First-principles data

Within PET-OMat-S (machine-learned potential), Re3SnC in Pm-3m (remark: without LO-TO splitting) is found to have a maximum zone-center phonon frequency (no LO-TO splitting) of 575 cm⁻¹.